SevenNet-l3i5 (machine-learned potential) predicts that substitutional Bi on the Ca site in CaCsHF2 (space group P4/mmm, No. 123) (site fraction 1/6) has a substitution energy of 5.6 eV.

HSE06 predicts that Bi substituting for As in YZrAs (space group P4/nmm) (1 in 8) has a substitution energy of 1.5 eV.